Calculated properties

According to PBEsol, NaCd₄O₄ (I4/m, No. 87) has a shear modulus of 33 GPa and a Young's modulus of 83 GPa.
According to r2SCAN, Ba4LuYGa2O10 (P-1) has a shear modulus of 46 GPa and a Young's modulus of 117 GPa.
According to r2SCAN, Sr₂PaP₃ (C2/m, No. 12) has a shear modulus of 40 GPa and a Young's modulus of 100 GPa.
According to r2SCAN, ordered Ga₀.₅Al₀.₅Cl₂ (Pnna, No. 52) has a shear modulus of 5 GPa and a Young's modulus of 12 GPa.
According to r2SCAN, AgPa3N4S2 (R3m) has a shear modulus of 22 GPa and a Young's modulus of 63 GPa.
At the r2SCAN level, Cu₄Ni₃MoO₈ (R3̄m, No. 166) shows a shear modulus of 43 GPa and a Young's modulus of 118 GPa.
At the r2SCAN level, NaAg3Ni2O6 (R-3c) shows a shear modulus of 40 GPa and a Young's modulus of 111 GPa.
At the r2SCAN level, Cu3Zn2Ga (Pmma) shows a shear modulus of 51 GPa and a Young's modulus of 136 GPa.
According to r2SCAN+rVV10, PdBi4 (Im-3m) has a shear modulus of 11 GPa and a Young's modulus of 32 GPa.
At the r2SCAN+rVV10 level, nitrosyl hexafluorophosphate (P1, No. 1) shows a shear modulus of 11 GPa and a Young's modulus of 30 GPa.
According to r2SCAN, NaAuS (C2/m) has a shear modulus of 7 GPa and a Young's modulus of 19 GPa.
At the r2SCAN level, HfZrAl5Si (Pmma) shows a shear modulus of 81 GPa and a Young's modulus of 195 GPa.
According to r2SCAN, Y6WO12 (R-3) has a shear modulus of 73 GPa and a Young's modulus of 190 GPa.
At the r2SCAN level, RbTlS₂ (I4/mcm, No. 140) shows a shear modulus of 14 GPa and a Young's modulus of 34 GPa.
According to r2SCAN, LiScNiSi (F-43m) has a shear modulus of 82 GPa and a Young's modulus of 200 GPa.
At the r2SCAN level, Ca₃MgB₈O₁₆ (P2₁, No. 4) shows a shear modulus of 105 GPa and a Young's modulus of 262 GPa.